DFT results

ZnMg3Se4 (#215)
functional: DFT-PBEsol
E_form: -1.06 eV atom⁻¹

Al3In2P5 (#119)
functional: DFT (LDA)
E_form: -0.44 eV atom⁻¹

Cd2MgS2Se (#1)
functional: PET-OMAD-S (machine-learned potential)
E_form: -0.80 eV atom⁻¹

CdCo3O4 (R3m)
functional: DFT-HSE06
remark: not the ground state; doubtful: it includes the strain energy of another functional's geometry
E_form: -1.36 eV atom⁻¹

PbSTe (P63mc)
functional: PET-OMAD-S (machine-learned potential)
remark: doubtful: it includes the strain energy of another functional's geometry
E_form: -0.01 eV atom⁻¹

BiZnCsF6 (#149)
functional: PET-MAD-S 1.6 (machine-learned potential)
E_form: -2.68 eV atom⁻¹

Cu2MgSiS2Se2 (#42)
functional: DFT-r2SCAN
E_form: -0.74 eV atom⁻¹

Ga3VZr2 (#166)
functional: PET-OMat-S (machine-learned potential)
E_form: -0.45 eV atom⁻¹

Sn2AuNi (#164)
functional: rMS-RPBEl
remark: doubtful: it includes the strain energy of another functional's geometry
E_form: -0.29 eV atom⁻¹

VTi4 (#87)
functional: DFT-r2SCAN
E_form: 0.10 eV atom⁻¹

Mg5STe4 (Imm2)
functional: DFT-r2SCAN
E_form: -1.16 eV atom⁻¹

W3Ti (#71)
functional: DFT-HSE06
E_form: -0.03 eV atom⁻¹

In4GaAl3Sb8 (I-4m2)
functional: PET-MAD-S 1.6+D3(BJ) (machine-learned potential)
E_form: -0.20 eV atom⁻¹

AuS2Br (#20)
functional: BEEF-vdW
E_form: -0.17 eV atom⁻¹

MoWFe6Si4 (I4/mmm)
functional: DFT-PBEsol
E_form: -0.46 eV atom⁻¹

PtTiS3Se (#156)
functional: DFT-PBEsol
remark: doubtful: it includes the strain energy of another functional's geometry
E_form: -0.57 eV atom⁻¹